{"formula": "Ge5S2Se2Te", "sg": "R3m", "xc": "HSE06", "conduction-band effective mass [m_e]": 0.24}
{"formula": "SrCaTi2N4", "sg": "P4mm", "xc": "vdW-DF2", "remark": "doubtful", "conduction-band effective mass [m_e]": 0.34}
{"formula": "AgCaAlTe3", "sg": "P1", "xc": "r²SCAN", "remark": "doubtful", "conduction-band effective mass [m_e]": 0.23}
{"formula": "K2Bi2O5", "sg": "P1", "xc": "r²SCAN", "conduction-band effective mass [m_e]": 1.75}
{"formula": "NaAgYInI6", "sg": "R3", "xc": "LDA", "remark": "doubtful", "conduction-band effective mass [m_e]": 1.01}
{"formula": "CdZn2S3", "sg": "P3m1", "xc": "LDA", "conduction-band effective mass [m_e]": 0.15}
{"formula": "SrCaNH", "sg": "R3m", "xc": "r²SCAN", "conduction-band effective mass [m_e]": 0.70}
{"formula": "BaY2O4 (barium yttrium oxide)", "sg": "Fd-3m", "xc": "r2SCAN+D3(BJ)", "conduction-band effective mass [m_e]": 0.47}
{"formula": "Zr2S3Se", "sg": "P-3m1", "xc": "r2SCAN+D3(BJ)", "conduction-band effective mass [m_e]": 0.52}
{"formula": "GaBiSe", "sg": "P21/m", "xc": "v2-sregTM", "remark": "doubtful", "conduction-band effective mass [m_e]": 0.54}
{"formula": "Hf2PtSSe5", "sg": "P3m1", "xc": "PBEsol", "remark": "doubtful: the gap is so narrow that the bands may be inverted", "conduction-band effective mass [m_e]": 0.46}
{"formula": "InAl3P2SbAs", "sg": "Cm", "xc": "PBEsol", "conduction-band effective mass [m_e]": 0.24}
{"formula": "Rb3LuCl6", "sg": "R-3", "xc": "LDA", "conduction-band effective mass [m_e]": 0.44}
{"formula": "Ag2Au2SnPbO4", "sg": "C2", "xc": "BEEF-vdW", "conduction-band effective mass [m_e]": 0.50}
{"formula": "NaBeP", "sg": "P-6m2", "xc": "PBEsol", "conduction-band effective mass [m_e]": 0.39}
{"formula": "AlB3P3As", "sg": "Pm", "xc": "HLE17", "conduction-band effective mass [m_e]": 0.39}
{"formula": "Sr3Mg2Cu2As4", "sg": "P-3m1", "xc": "TASK", "conduction-band effective mass [m_e]": 0.68}
{"formula": "SrCrF6", "sg": "P312", "xc": "HSE06", "remark": "doubtful", "conduction-band effective mass [m_e]": 6.76}
{"formula": "Au2ZnCl4", "sg": "I-42m", "xc": "HISS+SOC", "conduction-band effective mass [m_e]": 0.36}
{"formula": "CdScSbTe", "sg": "R3m", "xc": "HSE06", "conduction-band effective mass [m_e]": 0.50}
{"formula": "NaKAuP", "sg": "Ama2", "xc": "r²SCAN", "remark": "doubtful: two programs disagree under PBEsol", "conduction-band effective mass [m_e]": 0.36}
{"formula": "Pb2SnSTeSe", "sg": "Imm2", "xc": "HLE17", "conduction-band effective mass [m_e]": 0.21}
{"formula": "BeMg2O3", "sg": "Imm2", "xc": "r²SCAN", "conduction-band effective mass [m_e]": 0.40}
{"formula": "MgTl2SiS4", "sg": "I-42m", "xc": "HSE06", "conduction-band effective mass [m_e]": 0.29}
{"formula": "YNbO4", "sg": "Cmcm", "xc": "TASK", "conduction-band effective mass [m_e]": 1.06}
{"formula": "Li2Ca2SbBi", "sg": "P-6m2", "xc": "rVV10", "remark": "doubtful: the gap is so narrow that the bands may be inverted", "conduction-band effective mass [m_e]": 0.40}
{"formula": "CaZn7O8", "sg": "P3m1", "xc": "r²SCAN", "conduction-band effective mass [m_e]": 0.23}
{"formula": "Pb8S3SeTe4", "sg": "R-3m", "xc": "r²SCAN", "conduction-band effective mass [m_e]": 0.16}
{"formula": "ZrTeS4", "sg": "C2/m", "xc": "rVV10", "conduction-band effective mass [m_e]": 0.21}
{"formula": "Mg2BiSbO6", "sg": "R-3", "xc": "SCAN+rVV10", "conduction-band effective mass [m_e]": 0.80}
{"formula": "GaAl4N5", "sg": "I4/m", "xc": "r²SCAN", "conduction-band effective mass [m_e]": 0.47}
{"formula": "Ca2V2O7 (calcium pyrovanadate)", "sg": "C2/m", "xc": "PBEsol", "conduction-band effective mass [m_e]": 1.92}